Bi2O2(BO3) (Cmc21) | DFT-r2SCAN | free-carrier plasma energy without interband screening: 2.19 eV | lowest principal unscreened plasma frequency: 1.18 eV | lowest bulk plasmon energy: 10.89 eV | solar-weighted absorptance of an optically thick sample: 77 % | visible light transmission (VLT) through a 10 nm film: 82 % | hyperbolic bandwidth: 0.46 eV
Hf2RuPd (#225) | DFT-r2SCAN | free-carrier plasma energy without interband screening: 5.54 eV | lowest bulk plasmon energy: 12.20 eV | −ε′/ε″ (633 nm): 0.40 | solar-weighted absorptance of an optically thick sample: 41 % | visible light transmission (VLT) through a 10 nm film: 44 % | avg. Im ε_inter for λ from 800 to 2500 nm: 34
LaPdAs2 (#63) | DFT-r2SCAN | free-carrier plasma energy without interband screening: 4.64 eV | lowest principal unscreened plasma frequency: 2.25 eV | lowest bulk plasmon energy: 12.57 eV | solar-weighted absorptance of an optically thick sample: 46 % | visible light transmission (VLT) through a 10 nm film: 29 % | hyperbolic bandwidth: 0.00 eV
Mg3IrBi (#51) | DFT-r2SCAN | free-carrier plasma energy without interband screening: 5.18 eV | lowest principal unscreened plasma frequency: 4.01 eV | lowest bulk plasmon energy: 13.53 eV | solar-weighted absorptance of an optically thick sample: 41 % | visible light transmission (VLT) through a 10 nm film: 28 % | hyperbolic bandwidth: 0.00 eV
Sr3PtIn3Ge2 (#189) | DFT-r2SCAN | free-carrier plasma energy without interband screening: 2.82 eV | lowest principal unscreened plasma frequency: 2.45 eV | lowest bulk plasmon energy: 12.27 eV | −ε′/ε″ (633 nm): 0.06 | solar-weighted absorptance of an optically thick sample: 46 % | visible light transmission (VLT) through a 10 nm film: 22 %
Y3ZnAl3Sn2 (P-62m) | DFT-r2SCAN | free-carrier plasma energy without interband screening: 3.17 eV | lowest principal unscreened plasma frequency: 3.07 eV | lowest bulk plasmon energy: 14.08 eV | solar-weighted absorptance of an optically thick sample: 43 % | visible light transmission (VLT) through a 10 nm film: 15 % | hyperbolic bandwidth: 0.00 eV
ordered Ta0.375Nb0.625 (#123) | DFT-r2SCAN | free-carrier plasma energy without interband screening: 8.34 eV | lowest principal unscreened plasma frequency: 8.09 eV | lowest bulk plasmon energy: 13.62 eV | −ε′/ε″ (633 nm): 0.17 | solar-weighted absorptance of an optically thick sample: 31 % | visible light transmission (VLT) through a 10 nm film: 30 %
Ca2Ag2Al (#12) | DFT-r2SCAN | free-carrier plasma energy without interband screening: 3.66 eV | lowest principal unscreened plasma frequency: 2.92 eV | lowest bulk plasmon energy: 10.84 eV | −ε′/ε″ (633 nm): 0.98 | solar-weighted absorptance of an optically thick sample: 29 % | visible light transmission (VLT) through a 10 nm film: 37 %
SrMg3In4 (#123) | DFT-r2SCAN | free-carrier plasma energy without interband screening: 6.65 eV | lowest principal unscreened plasma frequency: 6.13 eV | lowest bulk plasmon energy: 11.13 eV | −ε′/ε″ (633 nm): 1.5 | solar-weighted absorptance of an optically thick sample: 19 % | visible light transmission (VLT) through a 10 nm film: 26 %
Ca3ScPd4 (P4/mmm) | DFT-r2SCAN | free-carrier plasma energy without interband screening: 4.68 eV | lowest principal unscreened plasma frequency: 4.38 eV | lowest bulk plasmon energy: 9.96 eV | −ε′/ε″ (633 nm): 1.2 | solar-weighted absorptance of an optically thick sample: 32 % | visible light transmission (VLT) through a 10 nm film: 49 %
SrY2Pd3 (P4/mmm) | DFT-r2SCAN | free-carrier plasma energy without interband screening: 5.27 eV | lowest principal unscreened plasma frequency: 4.92 eV | lowest bulk plasmon energy: 10.77 eV | −ε′/ε″ (633 nm): 0.67 | solar-weighted absorptance of an optically thick sample: 41 % | visible light transmission (VLT) through a 10 nm film: 44 %
Ti3PdC2 (P63/mmc) | DFT-r2SCAN | free-carrier plasma energy without interband screening: 3.57 eV | lowest principal unscreened plasma frequency: 3.27 eV | lowest bulk plasmon energy: 11.39 eV | solar-weighted absorptance of an optically thick sample: 46 % | visible light transmission (VLT) through a 10 nm film: 25 % | hyperbolic bandwidth: 0.00 eV
La12ZnAl3 (#123) | DFT-r2SCAN | free-carrier plasma energy without interband screening: 3.51 eV | lowest principal unscreened plasma frequency: 3.35 eV | lowest bulk plasmon energy: 10.08 eV | −ε′/ε″ (633 nm): 0.54 | solar-weighted absorptance of an optically thick sample: 31 % | visible light transmission (VLT) through a 10 nm film: 18 %
PdCu3Au3 (#148) | DFT-r2SCAN | free-carrier plasma energy without interband screening: 7.05 eV | lowest principal unscreened plasma frequency: 6.98 eV | −ε′/ε″ (633 nm): 0.65 | solar-weighted absorptance of an optically thick sample: 28 % | visible light transmission (VLT) through a 10 nm film: 34 % | hyperbolic bandwidth: 0.00 eV
Mg5In5Sn2 (#12) | DFT-r2SCAN | free-carrier plasma energy without interband screening: 6.99 eV | lowest principal unscreened plasma frequency: 6.65 eV | lowest bulk plasmon energy: 11.82 eV | −ε′/ε″ (633 nm): 1.1 | solar-weighted absorptance of an optically thick sample: 16 % | visible light transmission (VLT) through a 10 nm film: 12 %
NaBaPt2Pb4 (#38) | DFT-r2SCAN | free-carrier plasma energy without interband screening: 3.69 eV | lowest principal unscreened plasma frequency: 3.50 eV | lowest bulk plasmon energy: 11.76 eV | solar-weighted absorptance of an optically thick sample: 45 % | visible light transmission (VLT) through a 10 nm film: 27 % | hyperbolic bandwidth: 0.00 eV
Ca2La3Pt2 (#12) | DFT-r2SCAN | free-carrier plasma energy without interband screening: 2.39 eV | lowest principal unscreened plasma frequency: 1.85 eV | lowest bulk plasmon energy: 10.97 eV | −ε′/ε″ (633 nm): 0.60 | solar-weighted absorptance of an optically thick sample: 40 % | visible light transmission (VLT) through a 10 nm film: 38 %
Hf4Ni2SbAs (#6) | DFT-r2SCAN | free-carrier plasma energy without interband screening: 2.91 eV | lowest principal unscreened plasma frequency: 1.88 eV | lowest bulk plasmon energy: 18.08 eV | solar-weighted absorptance of an optically thick sample: 49 % | visible light transmission (VLT) through a 10 nm film: 34 % | hyperbolic bandwidth: 0.00 eV
Pd3Cu2Au2 (C2/m) | DFT-r2SCAN | free-carrier plasma energy without interband screening: 5.38 eV | lowest principal unscreened plasma frequency: 5.10 eV | −ε′/ε″ (633 nm): 0.54 | solar-weighted absorptance of an optically thick sample: 33 % | visible light transmission (VLT) through a 10 nm film: 28 % | hyperbolic bandwidth: 0.00 eV
YMgGa4 (#187) | DFT-r2SCAN | free-carrier plasma energy without interband screening: 4.79 eV | lowest principal unscreened plasma frequency: 2.49 eV | lowest bulk plasmon energy: 14.01 eV | −ε′/ε″ (633 nm): 0.34 | solar-weighted absorptance of an optically thick sample: 31 % | visible light transmission (VLT) through a 10 nm film: 14 %
Ti2TaIr3 (#51) | DFT-r2SCAN | free-carrier plasma energy without interband screening: 3.97 eV | lowest principal unscreened plasma frequency: 3.27 eV | lowest bulk plasmon energy: 13.60 eV | solar-weighted absorptance of an optically thick sample: 42 % | visible light transmission (VLT) through a 10 nm film: 17 % | hyperbolic bandwidth: 0.00 eV
CrFe2Co (#123) | DFT-r2SCAN | free-carrier plasma energy without interband screening: 4.46 eV | lowest principal unscreened plasma frequency: 3.63 eV | lowest bulk plasmon energy: 11.53 eV | solar-weighted absorptance of an optically thick sample: 39 % | visible light transmission (VLT) through a 10 nm film: 10 % | hyperbolic bandwidth: 0.00 eV
YRuAl3 (#221) | DFT-r2SCAN | free-carrier plasma energy without interband screening: 3.76 eV | lowest bulk plasmon energy: 16.77 eV | solar-weighted absorptance of an optically thick sample: 50 % | visible light transmission (VLT) through a 10 nm film: 25 % | avg. Im ε_inter for λ from 800 to 2500 nm: 15
(O2)Zn2F5 (#65) | DFT-r2SCAN | free-carrier plasma energy without interband screening: 1.10 eV | lowest principal unscreened plasma frequency: 0.37 eV | lowest bulk plasmon energy: 1.27 eV | transparency window width above the plasmon energy: 7.37 eV | solar-weighted absorptance of an optically thick sample: 81 % | visible light transmission (VLT) through a 10 nm film: 92 %
Ba2Pt4InGa3 (P-4m2) | DFT-r2SCAN | free-carrier plasma energy without interband screening: 4.62 eV | lowest principal unscreened plasma frequency: 3.03 eV | lowest bulk plasmon energy: 11.82 eV | −ε′/ε″ (633 nm): 0.65 | solar-weighted absorptance of an optically thick sample: 36 % | visible light transmission (VLT) through a 10 nm film: 36 %
La2Au4InGe3 (#115) | DFT-r2SCAN | free-carrier plasma energy without interband screening: 4.25 eV | lowest principal unscreened plasma frequency: 3.39 eV | lowest bulk plasmon energy: 12.65 eV | −ε′/ε″ (633 nm): 0.05 | solar-weighted absorptance of an optically thick sample: 43 % | visible light transmission (VLT) through a 10 nm film: 24 %
Sc2VRu5Si2 (#127) | DFT-r2SCAN | free-carrier plasma energy without interband screening: 2.43 eV | lowest principal unscreened plasma frequency: 1.84 eV | lowest bulk plasmon energy: 20.99 eV | solar-weighted absorptance of an optically thick sample: 46 % | visible light transmission (VLT) through a 10 nm film: 15 % | hyperbolic bandwidth: 0.00 eV
Zr3Au4Zn4 (#71) | DFT-r2SCAN | free-carrier plasma energy without interband screening: 4.63 eV | lowest principal unscreened plasma frequency: 2.15 eV | lowest bulk plasmon energy: 13.08 eV | −ε′/ε″ (633 nm): 0.26 | solar-weighted absorptance of an optically thick sample: 37 % | visible light transmission (VLT) through a 10 nm film: 23 %
Y3AgAl3Si2 (#189) | DFT-r2SCAN | free-carrier plasma energy without interband screening: 3.30 eV | lowest principal unscreened plasma frequency: 2.51 eV | lowest bulk plasmon energy: 14.86 eV | solar-weighted absorptance of an optically thick sample: 44 % | visible light transmission (VLT) through a 10 nm film: 21 % | hyperbolic bandwidth: 0.00 eV
NbAl (#11) | DFT-r2SCAN | free-carrier plasma energy without interband screening: 4.48 eV | lowest principal unscreened plasma frequency: 3.69 eV | lowest bulk plasmon energy: 17.67 eV | solar-weighted absorptance of an optically thick sample: 43 % | visible light transmission (VLT) through a 10 nm film: 21 % | hyperbolic bandwidth: 0.00 eV
Y2InAl2 (#127) | DFT-r2SCAN | free-carrier plasma energy without interband screening: 3.35 eV | lowest bulk plasmon energy: 13.22 eV | solar-weighted absorptance of an optically thick sample: 44 % | visible light transmission (VLT) through a 10 nm film: 22 % | hyperbolic bandwidth: 0.00 eV | avg. Im ε_inter for λ from 800 to 2500 nm: 32
Hf2NiIr3Si4 (#115) | DFT-r2SCAN | free-carrier plasma energy without interband screening: 3.80 eV | lowest principal unscreened plasma frequency: 3.25 eV | lowest bulk plasmon energy: 21.75 eV | solar-weighted absorptance of an optically thick sample: 46 % | visible light transmission (VLT) through a 10 nm film: 29 % | hyperbolic bandwidth: 0.00 eV